Ti7VC2N6 (space group P1, No. 1)
functional: r²SCAN
lattice constant a: 2.992 Å
lattice constant b: 5.187 Å
lattice constant c: 9.958 Å